Simulation summary

The (110) surface of AgPdAl2 intermetallic [Fm-3m, no. 225] (8.9 Å film) was studied in PET-OMat-S (machine-learned potential), where its γ_surf equals 0.7 J/m^2.
V_N^0 (site 5 of 8) in Ge3N8Si3 [Pm, no. 6] (28-atom cell) was studied in DFT-PBE (remark: doubtful: the moment doesn't fit the electron count, so bands are partly filled on this k-mesh), where its total magnetic moment per cell equals 0.500 μB and its highest spin moment of any atom equals 0.270 μB.
Pb_Mg in Au3Mg2 intermetallic [P-3m1, no. 164] (25% Pb) was studied in PBEsol+D3(BJ), where its N(E) within ~0.4 eV of EF equals 0.316 states/eV per atom.
Within EAM (force field), FeCo2Ni2Pd3 intermetallic [Pm, no. 6] is found to have a Hill shear modulus of 52.20 GPa, a VRH Young's modulus of 141.7 GPa, a highest zone-center phonon frequency of the computed cell of 269.1 cm^-1 and a formation energy referenced to the Pm phases of FeCo2Ni5 and FeCo2Pd5 of 26.42 meV/atom.
The (11-20) surface of titanium tantalum carbide (TiTaC) [R3m, no. 160] (4.6 Å film) was studied in DFT-PBE, where its N(E) within ~0.2 eV of EF equals 0.981 states/eV per atom.
Within DFT-PBE, a (0001)-oriented film of N4Si3 (about 7 Å thick, with As for the outermost N) is found to have an E_vac − E_CBM of 4.1 eV.
indium aluminum nitride (InAlN2) [Cm, no. 8] was studied in HSE06@PBE, where its calculated band gap Eg equals 2.3 eV. In experiments on Al0.5In0.5N (alloy, wurtzite, P63mc), the optical gap is 2.56 eV (film, sputtered on sapphire, degenerate n-type 10^20-10^21 cm-3, Burstein-Moss shifted).
Within rVV10, a two-dimensional (2D) nanosheet of 2H-MoTe2 (1 layer) is found to have a cleavage energy Ecl of 0.5 J/m^2.
ZrTa5Au2 intermetallic [P-4m2, no. 115] was studied in DFT-PBEsol, where its calculated band gap Eg equals 0.0 eV.
Within PBE+D3(BJ), P_S (site 3 of 5) in Hf3S5Se3Zr [Pm, no. 6] (1 in 10) is found to have an a of 6.323 Å, a cell length b of 3.654 Å, a unit-cell edge length c of 11.64 Å, a mean dopant–neighbour distance over the 3 closest atoms of 2.542 Å and a relative variation of the volume per atom of -1.261 %.
Within PET-OMat-S+D3(BJ) (machine-learned potential), Hf2GeN4 [Imma] is found to have a B0 of 189 GPa.
The (10-11) surface of lithium hafnium nitride (Li2HfN2) [P-3m1, no. 164] (7.5 Å film) was studied in PBE0@PBE, where its calculated band gap Eg equals 2.8 eV.
A (110) film of LaCu2In (about 7 Å thick, with Sc for the outermost In) was studied in DFT-PBEsol, where its mean nearest-neighbour distance equals 2.817 Å, its thickness between the outermost atoms equals 4.998 Å and its substituent–host nearest-neighbor distance in the film equals 2.854 Å.
A two-dimensional (2D) nanosheet of HfSSe [P21/m, no. 11] (2 layers) was studied in optB88-vdW, where its ionisation energy equals 6.1 eV.
Within DFT-PBEsol, the (101) surface of CuO [P42/mmc] (10.1 Å film) is found to have a γ_surf of 0.8 J/m^2.
V_Sn^0 in Ge3Si2Sn [P3m1, no. 156] (24-atom cell) was studied in DFT-r2SCAN, where its avg. 1NN radial relaxation around the defect (+ outward, − inward) equals -0.305 Å and its largest displacement magnitude among host-lattice atoms equals 0.487 Å.
The (100) surface of orthorhombic BaH2 (9.9 Å film) was studied in vdW-DF-cx, where its E_vac − E_CBM equals 1.6 eV.
The (0001) surface of Pt2Si3 [P63/mmc] (12.1 Å film) was studied in DFT-PBE, where its mean nearest-neighbour distance equals 2.450 Å, its slab thickness between the outermost nuclei equals 10.11 Å and its smallest interatomic separation equals 2.367 Å.
Within HSE06@PBE, a two-dimensional (2D) nanosheet of BiITe [P3m1, no. 156] (3 layers) (remark: doubtful) is found to have an E_vac − E_CBM of 3.8 eV.
Within DFT-PBE, Na4MgTe2Br2 [I4/mmm] is found to have a B0 of 23 GPa.
The (110) surface of NiCu intermetallic [P4/nmm, no. 129] (5.3 Å film) was studied in DFT-PBEsol, where its E_vac − EF equals 4.9 eV.
P substituting for Se in a sheet of HfSe2 (5.56% P) was studied in DFT-PBEsol, where its N(E) within ~0.4 eV of EF equals 0.229 states/eV per atom.
Within PBE+D3, V_Ga^0 in gallium phosphide (GaP) [I-4m2, no. 119] (under +1.2% of biaxial strain in the (001) plane, 32-atom cell) (remark: doubtful: the moment doesn't fit the electron count, so bands are partly filled on this k-mesh) is found to have a calculated width of the largest electronic gap close to EF of 1.131 eV and a calculated electronic gap between occupied and empty levels of 0.000 eV. Measurements on GaP (F-43m) find a band gap of 2.25 eV (p-type).
Within PBEsol+D3(BJ), F substituting for O in beta-cristobalite SiO2 [I-42d] (1 in 16) is found to have a total magnetic moment per cell of 0.994 μB and a highest spin moment of any atom of 0.153 μB.